First-principles data

InScLa2O6 [P21/c] by GGA-PBEsol → unit-cell edge length a 5.668 Å, unit-cell edge length b 5.853 Å, cell length c 9.907 Å, density 6.571 g/cm^3, average nearest-neighbour interatomic distance 2.154 Å, β (conventional cell) 124.9 °